DFT results

(111)-oriented bixbyite In2O3 hydroxylated to 3.4 bridging OH per nm² and then covered with 4.5 adsorbed HF per nm², simulation cell with a 1.78 nm² cross-section parallel to the surface by r²SCAN+rVV10 (remark: a rebuilt layer, which a real surface needn't reach; from a provisional projection) => mean ICOHP in the starting surface of the indium–oxygen back bonds that remain intact, surface In subsequently bonded to 1 added F -3.65 eV, ⟨ICOHP⟩ of intact In–O backbonds, after modification, surface In with 1 added F -3.51 eV
rearranged form of bare β-Ga2O3(010), after replacing 7.3 O per nm² by S, simulation cell with a 1.37 nm² cross-section parallel to the surface by r²SCAN+rVV10 (remark: a rebuilt layer, which a real surface needn't reach; from a provisional projection) => mean ICOHP in the starting surface of the gallium–oxygen back bonds that remain intact, surface Ga subsequently bonded to 1 added S -4.79 eV, ⟨ICOHP⟩ of intact Ga–O backbonds, after modification, surface Ga with 1 added S -4.80 eV
HBr-covered MgO(100) (0.7 HBr/nm², initially bare), simulation cell with a 1.41 nm² cross-section parallel to the surface by r²SCAN+rVV10 (remark: from a provisional projection) => mean ICOHP in the starting surface of the magnesium–oxygen back bonds that remain intact, surface Mg subsequently bonded to 1 added Br -1.37 eV, ⟨ICOHP⟩ of intact Mg–O backbonds, after modification, surface Mg with 1 added Br -1.20 eV
initially bare wurtzite ZnO(10-10) with 0.7 O per 100 Å² each replaced by 2 Cl, simulation cell with a 1.34 nm² cross-section parallel to the surface by r²SCAN+rVV10 (remark: from a provisional projection) => mean ICOHP in the starting surface of the zinc–oxygen back bonds that remain intact, surface Zn subsequently bonded to 1 added Cl -2.12 eV, ⟨ICOHP⟩ of intact Zn–O backbonds, after modification, surface Zn with 1 added Cl -2.14 eV
initially clean, siloxane-terminated α-quartz SiO2(0001) with 1.4 O/nm² replaced by Cl (2 Cl per O), simulation cell with a 1.44 nm² cross-section parallel to the surface by r²SCAN+rVV10 (remark: a rebuilt layer, which a real surface needn't reach; from a provisional projection) => mean ICOHP in the starting surface of the silicon–oxygen back bonds that remain intact, surface Si subsequently bonded to 1 added Cl -9.12 eV, ⟨ICOHP⟩ of intact Si–O backbonds, after modification, surface Si with 1 added Cl -8.97 eV
structurally rearranged OH-functionalized amorphous Al2O3 that has adsorbed 7.2 HCl molecules per square nanometer, simulation cell with a 1.11 nm² cross-section parallel to the surface by r²SCAN+rVV10 (remark: a rebuilt layer, which a real surface needn't reach; from a provisional projection; one patch of a glass that a learned potential made) => mean ICOHP in the starting surface of the aluminum–oxygen back bonds that remain intact, surface Al subsequently bonded to 1 added Cl -6.05 eV, ⟨ICOHP⟩ of intact Al–O backbonds, after modification, surface Al with 1 added Cl -5.41 eV
initially bare amorphous InGaZnO4, after replacing 3.4 O per nm² by 2 Cl each, 1.16 nm² cell by r²SCAN+rVV10 (remark: a rebuilt layer, which a real surface needn't reach; from a provisional projection; one patch of a glass that a learned potential made) => mean ICOHP in the starting surface of the indium–oxygen back bonds that remain intact, surface In subsequently bonded to 3 added Cl -3.42 eV, ⟨ICOHP⟩ of intact In–O backbonds, after modification, surface In with 3 added Cl -3.47 eV
surface obtained from bare a-HfO2 by exchanging 0.8 O per nm² for 2 Cl apiece, simulation cell with a 1.20 nm² cross-section parallel to the surface by r²SCAN+rVV10 (remark: from a provisional projection; one patch of a glass that a learned potential made) => mean ICOHP in the starting surface of the hafnium–oxygen back bonds that remain intact, surface Hf subsequently bonded to 1 added Cl -4.65 eV, ⟨ICOHP⟩ of intact Hf–O backbonds, after modification, surface Hf with 1 added Cl -4.78 eV
initially bare monoclinic ZrO2(-111), after replacing 3.0 O per nm² by 2 Br each, 1.33 nm² cell by r²SCAN+rVV10 (remark: from a provisional projection) => mean ICOHP in the starting surface of the zirconium–oxygen back bonds that remain intact, surface Zr subsequently bonded to 1 added Br -4.04 eV, ⟨ICOHP⟩ of intact Zr–O backbonds, after modification, surface Zr with 1 added Br -4.15 eV
hydroxylated anatase TiO2(001) (4.7 nm⁻² terminal OH) with 1.6 nm⁻² adsorbed HCl, simulation cell with a 1.28 nm² cross-section parallel to the surface by r²SCAN+rVV10 (remark: from a provisional projection) => mean ICOHP in the starting surface of the titanium–oxygen back bonds that remain intact, surface Ti subsequently bonded to 1 added Cl -4.72 eV, ⟨ICOHP⟩ of intact Ti–O backbonds, after modification, surface Ti with 1 added Cl -3.99 eV